1. Ru2NiCuAl2 (P4mm): HISS density of states within about 0.4 eV of the Fermi energy 0.504 states/eV per atom
2. Ba2Ag3In4Ga (C222), Pb_In defect (site 3 of 3), 1 in 12: r²SCAN substitutional energy 0.08 eV
3. BaFeSi3, (100) film, about 8 Å thick (on the ordered crystal's own axes), with Cu for the outermost Fe: GGA-PBEsol density of states within about 0.2 eV of the Fermi energy 0.496 states/eV per atom
4. Ni2B (311) surface (Fm-3m), 8.7 Å film: WC (remark: doubtful: it includes the strain energy of another functional's geometry) surface energy per unit area 2.76 J/m2
5. TiCr3C2Si2 (P3m1), Cl substituting for C (next to 3 Cr and 3 Ti), 1 in 8: GGA-PBEsol substitutional energy 2.64 eV
6. MgSc2Zn (P4mm): HSE computed band gap E_g 0.00 eV
7. Ag2ClBr (010) surface (Fmm2), 11.8 Å film: r²SCAN VBM depth below vacuum 6.40 eV
8. In2PSb (P1), Ge_Sb defect (site 2 of 2), 1 in 9: HSE (remark: doubtful) substitutional energy 1.26 eV
9. MoRu4Co (P-6m2): PET-OMat-S (machine-learned potential) elastic stiffness constant C44 123.0 GPa, Poisson's ratio (Voigt–Reuss–Hill average) 0.285, longitudinal sound velocity v_l (polycrystalline) 6.135 km s⁻¹, transverse sound velocity v_t of the polycrystalline aggregate 3.365 km s⁻¹, Debye temperature derived from elastic moduli 467.2 K
10. Ba3UAgS6 (R-3c), Ta_U defect, 1 in 4: DSH (remark: doubtful: the k-points may have missed a band edge, or a crossing of bands) computed maximum bandgap in the neighbourhood of the Fermi energy 2.921 eV, computed occupied-unoccupied gap 2.921 eV
11. InAlBP3 (110) surface (Pmn2_1), 10.5 Å film: PET-OMat-S (machine-learned potential) surface energy per unit area 0.88 J/m2
12. YAuIn (P31m), neutral In-on-Y antisite, 27-atom cell, from the pure elements: GGA-PBEsol energy of formation 1.92 eV
13. LaFeSi2 (001) surface (Cmcm), 6.0 Å film: GGA-PBEsol workfunction 3.60 eV
14. Ti2W10AlCu3 (Fmm2): SevenNet-0 (machine-learned potential) shear modulus (VRH average) 93.50 GPa, E_Hill 252.2 GPa, highest phonon frequency at q = 0 for the cell used in the calculation 342.9 cm⁻¹, E_mix (ref. TiW5Al2 and TiW5Cu2, both P-4m2) -29.70 meV per atom, Poisson's ratio (Voigt–Reuss–Hill average) 0.349, longitudinal sound velocity v_l (polycrystalline) 5.217 km s⁻¹
15. ilmenite NiTiO3 (R-3): HSE (remark: not the ground state) a 5.023 Å, c lattice constant 13.79 Å, ρ_calc 5.113 g cm⁻³, mean nearest-neighbour (NN) spacing 1.896 Å, minimum interatomic distance 1.857 Å [measured: a = 5.044, c = 13.819 Å (ilmenite), density 5.097 g/cm³]
16. Mg5LaAg4 (101) surface (P4/mmm), 9.7 Å film: LDA workfunction 3.81 eV